First-principles data

C on Sb's site in AlSb in F-43m (charge -1, no free-carrier scattering, 1e20 defects/cm³) was studied in PBEsol (partly with r²SCAN force constants) + T-matrix and Boltzmann transport (remark: the same calculation in r2SCAN missed its lab check on dopants that give free carriers; the defect's scattering is probably a little low), where its reduction in lattice thermal conductivity at 300 K equals 49 % and its increase in thermal resistivity at 300 K equals 24 m K/kW.
Within r²SCAN + T-matrix and Boltzmann transport, an O substitutional in diamond (C) (charge +1, 1 unpaired electron, no free-carrier scattering, 1e20 defects/cm³) (remark: this method missed its lab check on dopants that give free carriers; leaves out scattering by the defect's spin or reorientation) is found to have a reduction in lattice thermal conductivity at 300 K of 63 % and an increase in thermal resistivity at 300 K of 0.74 m K/kW.